Task: estimate the PET-OMat-S (machine-learned potential) result for Ru$_2$CoNiSi$_8$ [Cm] (+2% uniaxial strain along [010]).
Answer: ΔE vs. the undeformed cell 2.501 meV/atom and axial stress under uniaxial loading (tensile positive) 2.901 GPa